1. clean (110) surface of molybdenum, Si atom (bonded to 4 Mo of the surface) of reacted SiI4 (split into Si (on Mo) and 4 × I (on Mo)), at a coverage of 0.89/nm²: r2SCAN+rVV10 (remark: other products may be lower) shortest Si–Mo_surf bond distance 2.47 Å, longest Si–Mo(surf) bond length 2.98 Å, height above the topmost non-hydrogen atom of the adsorbate-free surface 1.9 Å